First-principles data

With r2SCAN, we obtain for substitutional Ta on the Rh site at the Σ3 (111)[1-10] symmetric tilt grain boundary of CsCl-type RhAl (substituting on the most compressed Rh site, one solute atom per 0.61 nm²) (remark: not checked against measurements) a segregation energy from substitutional solution in the RhAl bulk (negative when the solute is bound) of -0.82 eV.